Computed values

| Formula | Space group | System | Theory | Remark | Result |
|---|---|---|---|---|---|
| rubidium cesium platinum fluoride RbCsPtF$_{6}$ | P312 | - | r²SCAN | doubtful | hole effective mass (harmonic mean over directions) 7.600 m_0 |
| Hf$_{3}$SSe$_{4}$Te | P3m1 | - | LAK | - | DOS within ~0.2 eV of E$_{F}$ 0.141 states/eV per atom |
| CaGe4O9 | C2 | -1% biaxial strain in the (010) plane | HSE06+BSE | - | refractive index n at 589 nm with electron-hole interaction 1.877 |
| VPt | P4/mmm | +2% biaxial strain in the (001) plane | HSE | without LO-TO splitting | maximum zone-center phonon frequency (no LO-TO splitting) 235 cm-1 |